Computed values

4H-SiC (space group P63mc), Pt on Si's site, 4H polytype, charge +2, on the Si site with 4 C at 1.89 to 1.90 Å, atom: C with 3 Si at 1.91 to 1.92 Å and 1 Pt at 2.00 Å, 2.0 Å from the defect by r²SCAN ΔSCF (remark: such values missed their lab check) -> core-level C 1s binding-energy shift (relative to the same site in the perfect crystal) 1.73 eV, core-level C 1s binding-energy shift (relative to the mean over C's sites in the perfect crystal) 1.75 eV, initial-state part of the C 1s shift (relative to the same site in the perfect crystal) 2.30 eV, final-state (screening) part of the C 1s shift (relative to the same site in the perfect crystal) -0.57 eV